Computed values

Si$_{0.5}$Ge$_{0.5}$(100)-(2×1) with the dangling bond of every dimer atom saturated by one H, surface Si atom (bonded to Si and 2 Ge, and to Si of the adsorbate; 0.1 Å below the adsorbate-free surface's top heavy atom) beside the adsorbed product of the step Si-H* + Si2Cl6 → Si-Si(SiCl3)Cl2* + HCl (SiCl3 = trichlorosilyl), adsorbed at a surface density of 0.82 × 10¹⁴ per cm²; r²SCAN ΔSCF on r²SCAN+rVV10 geometries (remark: its lab check passed, but had no case like this; one random arrangement of the alloy; the product may have lower forms); core-level Si 2p3/2 binding energy (from the vacuum level of the adsorbate-free surface, calibrated to one measured line) 104.08 eV; core-level Si 2p3/2 binding-energy shift (relative to the substrate's own line) 0.13 eV; initial-state part of the Si 2p3/2 shift (relative to the substrate's own line) 0.06 eV; final-state (screening) part of the Si 2p3/2 shift (relative to the substrate's own line) 0.07 eV
bare NiSi(010), in the setting Pnma, whose b is the shortest axis, surface Si atom (bonded to 4 Ni and Si, and to In of the adsorbate; level with the adsorbate-free surface's top heavy atom) beside intact adsorbed InCl3, coverage 0.89 per nm²; RPBE ΔSCF on r²SCAN+rVV10 geometries (remark: its lab check passed, but had no case like this; the thin slab distorts; the surface is metastable, as it has a lower form; partly dissociated, with a bond stretched by over 18%; at best metastable, as a reacted form is lower); core-level Si 2p3/2 binding energy (from the Fermi level, calibrated to one measured line) 99.44 eV; core-level Si 2p3/2 binding-energy shift (relative to the substrate's own line) -0.23 eV
(2×2) adatom and rest-atom reconstruction of bare Si(111), surface Si atom (bonded to 4 Si; 0.1 Å above the adsorbate-free surface's top heavy atom) beside reacted AlMe3 (split into C2H6Al (on Si) and CH3 (on Si)), adsorbed at a surface density of 0.65 × 10¹⁴ per cm²; PBEsol ΔSCF on r²SCAN+rVV10 geometries (remark: its lab check passed, but had no case like this; the real surface's full reconstruction is left out; other products may be lower); core-level Si 2p3/2 binding energy (from the vacuum level of the adsorbate-free surface, calibrated to one measured line) 104.56 eV; core-level Si 2p3/2 binding-energy shift (relative to the substrate's own line) 0.34 eV
β-Si$_3$N$_4$(0001) surface with 6.0 F and 6.0 NH per nm², surface Si atom (bonded to 3 N, and to N of the adsorbate; 1.2 Å below the adsorbate-free surface's top heavy atom) beside reacted Zr(NMe2)4 (split into C6H18FN3Zr (with F from the slab, with no bond to the surface) and C2H6N (on Si)), adsorbed at a surface density of 0.67 × 10¹⁴ per cm²; HSE06 ΔSCF on r²SCAN+rVV10 geometries (remark: its lab check passed, but had no case like this; other products may be lower); core-level Si 2p3/2 binding energy (from the vacuum level of the adsorbate-free surface, calibrated to one measured line) 106.76 eV; core-level Si 2p3/2 binding-energy shift (relative to the substrate's own line) -0.09 eV
clean anatase TiO$_2$(101), Si atom (bonded to 3 C and Cl) of intact adsorbed SiMe3Cl, adsorbed at a surface density of 0.86 × 10¹⁴ per cm²; PBEsol ΔSCF on r²SCAN+rVV10 geometries (remark: its lab check passed, but had no case like this; at best metastable, as a reacted form is lower); core-level Si 2p3/2 binding energy (from the vacuum level of the adsorbate-free surface, calibrated to one measured line) 106.71 eV
clean Mo(110), Si atom (bonded to F and 3 C) of intact adsorbed SiMe3F, adsorbed at a surface density of 0.89 × 10¹⁴ per cm²; PBEsol ΔSCF on r²SCAN+rVV10 geometries (remark: its lab check passed, but had no case like this; at best metastable, as a reacted form is lower; the hole is probably overscreened in this small cell); core-level Si 2p3/2 binding energy (from the Fermi level, calibrated to one measured line) 101.81 eV
α-cristobalite SiO$_2$(101) slab terminated by 2.4 Me3SiO and 2.4 OH groups per nm² of surface, surface Si atom (bonded to O and 2 C; 1.4 Å below the adsorbate-free surface's top heavy atom) beside reacted atomic H (turned into CH4 (with CH3 from the slab, with no bond to the surface)), adsorbed at a surface density of 0.61 × 10¹⁴ per cm²; HSE06 ΔSCF on r²SCAN+rVV10 geometries (remark: its lab check passed, but had no case like this; one of several forms of this termination; other products may be lower); core-level Si 2p3/2 binding energy (from the vacuum level of the adsorbate-free surface, calibrated to one measured line) 106.15 eV; core-level Si 2p3/2 binding-energy shift (relative to the substrate's own line) -1.72 eV
pristine (001) facet of m-HfO$_2$, Si atom (in H7NSi3; bonded to 2 H and N, and to O of the surface; one of 2 alike) of reacted trisilylamine (split into H8NSi3 (on Hf and O) and H (on Hf)), adsorbed at a surface density of 0.95 × 10¹⁴ per cm²; PBEsol ΔSCF on r²SCAN+rVV10 geometries (remark: its lab check passed, but had no case like this; the surface is metastable, as it has a lower form; other products may be lower); core-level Si 2p3/2 binding energy (from the vacuum level of the adsorbate-free surface, calibrated to one measured line) 106.83 eV
uncovered (111) face of CoSi$_2$ with a terminal silicon–cobalt–silicon trilayer, surface Si atom (bonded to 3 Co and 2 Si, and to F of the adsorbate; 0.3 Å below the adsorbate-free surface's top heavy atom; one of 2 alike) beside intact adsorbed MoF6, adsorbed at a surface density of 0.91 × 10¹⁴ per cm²; RPBE ΔSCF on r²SCAN+rVV10 geometries (remark: its lab check passed, but had no case like this; partly dissociated, with a bond stretched by over 18%; at best metastable, as a reacted form is lower); core-level Si 2p3/2 binding energy (from the Fermi level, calibrated to one measured line) 100.19 eV; core-level Si 2p3/2 binding-energy shift (relative to the substrate's own line) 0.70 eV
bare InP(110), Si atom (in Cl5Si2; bonded to 2 Cl and Si, and to P of the surface) of reacted Si2Cl6 (split into Cl5Si2 (on P) and Cl (on In)), coverage 0.68 per nm²; r²SCAN ΔSCF on r²SCAN+rVV10 geometries (remark: its lab check passed, but had no case like this; other products may be lower); core-level Si 2p3/2 binding energy (from the vacuum level of the adsorbate-free surface, calibrated to one measured line) 107.07 eV